Calculated properties

| compound | symmetry | functional | average bond length from Y to its 4 closest atoms [Å] |
|---|---|---|---|
| YLaO2I2 | Imma | PBE+D3(BJ) | 2.241 |
| AlGa2YN4 | Pm | PBEsol | 2.174 |
| La2YNbO7 | Ama2 | PBEsol | 2.278 |
| NbY2LaO7 | Cmcm | PBEsol | 2.254 |